Simulation summary

Calculations on the reaction O-[C3H9Si]* + MoOF4 → O-MoOF3* + [C3H9Si]F at a full inhibitor layer of (dimethylamino)trimethylsilane (bound by SiMe3(NMe2) + H* → SiC3H9* + C2H7N; 2.7 per nm²), less one molecule per cell, on a-Al2O3 slab with 7.2 surface OH per nm² (lateral cell area: 1.11 nm²) with r2SCAN+rVV10 (remark: not checked against measurements; one patch of a glass that a learned potential made; the slab has a lower form) yield an energy of the adsorbed products relative to the separated reactants of -1.77 eV and an energy of the separated products relative to the separated reactants of -0.99 eV.

With r2SCAN+rVV10//rev-vdW-DF2, we obtain for the reaction Al(Me-amd)(CH3)2* → Al(Me-amd)(CH3)* + CH3* on Ru(0001) (Me-amd: N,N'-dimethylacetamidinate) (remark: this method puts whole depositions too far uphill; a bond is so stretched that an adsorbate may be little more than its pieces) a reaction energy with each species adsorbed separately of -0.49 eV.

Calculations on the reaction Ti(N(CH3)2)2Cp(NH)* → Ti(N(CH3)2)2(Cp)* + NH* on N/Ti-terminated TiN(100) with RPBE//rev-vdW-DF2 (remark: this method puts whole depositions too far uphill) yield a reaction energy with each species adsorbed separately of 0.57 eV.

Calculations on the reaction CH3C(CH)CH* → CH3CCH* + CH* on Mo(110) with optB88-vdW//rev-vdW-DF2 (remark: not checked against measurements) yield a reaction energy with each species adsorbed separately of -1.09 eV.

With RPBE//rev-vdW-DF2, we obtain for H elimination from adsorbed cyclo[C(CHCH3)CCHCHCH] to adsorbed cyclo[C(CHCH3)CCCHCH] plus adsorbed H on the Si-terminated NiSi2(111) surface (remark: not checked against measurements) a reaction energy with each species adsorbed separately of 0.46 eV.

Calculations on SiCl2N(C(CH3)(NCH(CH3)2))(CH(CH3)2)* → iPr-amd* + SiCl2* on the Co/Si-terminated CoSi(100) surface (iPr-amd: N,N'-diisopropylacetamidinate) with r2SCAN+rVV10//rev-vdW-DF2 (remark: not checked against measurements; the slab's lower magnetic state isn't used) yield a reaction energy with each species adsorbed separately of -0.25 eV.

With optB88-vdW//rev-vdW-DF2, we obtain for CH3N(CH)N* dissociation into CH3NN* and CH* on Pt(111) (remark: not checked against measurements) a reaction energy with each species adsorbed separately of -0.77 eV.

Calculations on the reaction Rh(acac)3* → Rh(CH3C(O)CC(CH3)O)(acac)2* + H* on Al/Rh-terminated RhAl(110) (acac: acetylacetonate) with rev-vdW-DF2 (remark: this method puts whole depositions too far uphill; the surface itself rearranges; close to its periodic image, so may depend on the cell's size) yield a reaction energy with each species adsorbed separately of -2.37 eV.

Calculations on CH2CH* → CH2C* + H* on Ni(111) with optB88-vdW//rev-vdW-DF2 (remark: not checked against measurements) yield a reaction energy with each species adsorbed separately of -0.33 eV.

Calculations on the surface reaction Al(N(CH3)2)Br2(ads) → Al(N(CH3)2)Br(ads) + Br(ads) on Al-terminated γ-TiAl(110) with optB88-vdW//rev-vdW-DF2 (remark: this method puts whole depositions too far uphill) yield a reaction energy with each species adsorbed separately of 0.12 eV.

With RPBE//rev-vdW-DF2, we obtain for SiO* → O* + Si* on Rh(111) (remark: not checked against measurements) a reaction energy with each species adsorbed separately of 0.69 eV.

With optB88-vdW//rev-vdW-DF2, we obtain for the surface reaction Zn(C2H5)_ad → Zn_ad + C2H5_ad on Co(0001) (remark: this method puts whole depositions too far uphill) a reaction energy with each species adsorbed separately of 0.07 eV.

With optB88-vdW//rev-vdW-DF2, we obtain for the reaction MoO(OH)Br2* → MoOBr2* + OH* on Mo/N-terminated β-Mo2N(001) (remark: this method puts whole depositions too far uphill) a reaction energy with each species adsorbed separately of 0.87 eV.

With r2SCAN+rVV10, we obtain for the reaction [C4H10O3P]H* + HfCp(NMe2)3 → [C4H10O3P]Hf(C5H5)(NMe2)2* + HNMe2 (HfCp(NMe2)3 = (cyclopentadienyl)tris(dimethylamido)hafnium) at a full inhibitor layer of butylphosphonic acid (bound by BuPO3H2 → PC4H10O3* + ½ H2; 5.4 per nm²), less one molecule per cell, on clean W(110) surface (lateral cell area: 1.48 nm²) (remark: not checked against measurements; a product has no bond to the surface, and might desorb; the reference layer relaxed to a lower form) an energy of the adsorbed products relative to the separated reactants of 0.23 eV.

Calculations on the reaction AlH2(dmap)* → AlH2* + dmap* on Cu(111) (dmap: 1-dimethylamino-2-propoxide) with RPBE//rev-vdW-DF2 (remark: this method puts whole depositions too far uphill) yield a reaction energy with each species adsorbed separately of 1.97 eV.

With rev-vdW-DF2//r2SCAN+rVV10, we obtain for the reaction HfCp2Cl2 → HfC10H10Cl* + Cl* (HfCp2Cl2 = dichlorobis(cyclopentadienyl)hafnium) on a-HfO2 slab with 6.7 surface OH per nm² (lateral cell area: 1.19 nm²) (remark: not checked against measurements; one patch of a glass that a learned potential made) an energy of the adsorbed products relative to the separated reactants of -1.19 eV.

Calculations on *Ir(CH2CHCH2) + *O → *Ir(CH2CCH2) + *OH on Ir(111) with rev-vdW-DF2 (remark: this method puts whole depositions too far uphill) yield a reaction energy with each species adsorbed separately of 0.62 eV.

Calculations on the reaction N-H* + MgCp2 → N-Mg(C5H5)* + CpH (first ligand exchange) on 2×1-reconstructed silicon (100) surface with each dimer capped by one NH2 and one H, every NH2 at the same end along the row (periodic cell with a 1.18 nm² cross section) with HSE06-D3(BJ)//r2SCAN+rVV10 (remark: not checked against measurements) yield an energy of the separated products relative to the separated reactants of -0.14 eV, a pre-desorption reaction energy E_rxn (vs. separated reactants) of -0.56 eV and an energy of desorption of the volatile reaction product of 0.42 eV.

Calculations on the reaction [C6H4N3]* + Ru(tmm)(CO)3 → [C6H4N3]Ru(tmm)(CO)2* + CO (Ru(tmm)(CO)3 = tricarbonyl(trimethylenemethane)ruthenium) at a full inhibitor layer of benzotriazole (bound by benzotriazole + OH* → C6H4N3* + H2O; 2.1 per nm²), less one molecule per cell, on amorphous SiO2 with 4.1 OH per nm² (1.45 nm² cell) with ωB97M-V//r2SCAN+rVV10 (remark: not checked against measurements; one patch of a glass that a learned potential made; the reference layer relaxed to a lower form; the slab has a lower form) yield an energy of the adsorbed products relative to the separated reactants of 0.41 eV and an energy of the separated products relative to the separated reactants of 0.61 eV.

With r2SCAN+rVV10//rev-vdW-DF2, we obtain for HCl* dissociation to Cl* and H* on the Al-terminated Al3Ti(110) surface (remark: not checked against measurements) a reaction energy with each species adsorbed separately of -1.41 eV.

Calculations on the reaction MoH2Cp2* + H* → MoH2(Cp)* + CpH* on Si-terminated hexagonal MoSi2(10-11) with RPBE//rev-vdW-DF2 (remark: this method puts whole depositions too far uphill) yield a reaction energy with each species adsorbed separately of -1.70 eV.

With rev-vdW-DF2, we obtain for the surface reaction CH3CH(CH3)NC(CH3)NC(CH2)CH3_ads → CH3CH(CH3)NC(CH3)N_ads + CH3CCH2_ads at the Al-terminated (001) surface of θ-CuAl2 (remark: not checked against measurements) a reaction energy with each species adsorbed separately of -1.05 eV.

With RPBE//rev-vdW-DF2, we obtain for cleavage of iodine from surface-bound SiH2I, with SiH2 and I both staying adsorbed, on Mo3Si(110) terminated by silicon (remark: not checked against measurements) a reaction energy with each species adsorbed separately of -0.38 eV.

With r2SCAN+rVV10, we obtain for the reaction [C4H10O3P]H* + HfCl4 → [C4H10O3P]HfCl3* + HCl at a full inhibitor layer of butylphosphonic acid (bound by BuPO3H2 + OH* → PC4H10O3* + H2O; 3.4 per nm²), less one molecule per cell, on a-TiO2 slab with 4.1 surface OH per nm² (lateral cell area: 1.46 nm²) (remark: not checked against measurements; one patch of a glass that a learned potential made; the reference layer relaxed to a lower form) an energy of the adsorbed products relative to the separated reactants of -0.74 eV.

With rev-vdW-DF2//r2SCAN+rVV10, we obtain for the reaction N-H* + BCl3 → N-BCl2* + HCl on amorphous Si3N4 with 4.3×10¹⁴ cm⁻² NH2 and 4.3×10¹⁴ cm⁻² NH (lateral cell area: 1.16 nm²) (remark: not checked against measurements; its edge-sharing tetrahedra may be unusually reactive; one patch of a glass that a learned potential made; the adsorbed by-product has given its proton to another atom; the slab has a lower form) an energy of the adsorbed products relative to the separated reactants of -1.33 eV and a ΔE_des (gaseous product) of 0.81 eV.

Calculations on the reaction HfCp2Cl2 → Hf(C5H5)2Cl* + Cl* (HfCp2Cl2 = dichlorobis(cyclopentadienyl)hafnium) on hydroxylated monoclinic ZrO2(-111) facet bearing 4.5 bridging OH groups per square nanometer (lateral cell area: 1.33 nm²) with optB88-vdW//r2SCAN+rVV10 (remark: not checked against measurements) yield a reaction energy with the products still adsorbed and the surface annealed, referenced to the separated reactants of -1.90 eV.

Calculations on the reaction Sc(N(CH3)2)3* → Sc(N(CH3)2)2* + N(CH3)2* on Al/Sc-terminated Al3Sc(111) with rev-vdW-DF2 (remark: this method puts whole depositions too far uphill) yield a reaction energy with each species adsorbed separately of 0.18 eV.

Calculations on the reaction Cl* + H* → HCl(g) (recombinative desorption) at the two atoms of one dimer (Ge-Cl and Ge-H) on H-terminated Ge(001)-(2×1) except at the reaction site (2.56 nm² slab cell) with r2SCAN+rVV10 (remark: not checked against measurements) yield a reaction energy with products at infinite separation of 2.12 eV.

With optB88-vdW//rev-vdW-DF2, we obtain for the reaction CH3CHCH* → CH3CCH* + H* on Si-terminated IrSi(011) (axes b < a < c) (remark: not checked against measurements) a reaction energy with each species adsorbed separately of 0.19 eV.